Computed values

Calculations on (NO2)AgF6 [R-3, rhombohedral] with HSE06 hybrid DFT yield a calculated band gap of 3.5 eV.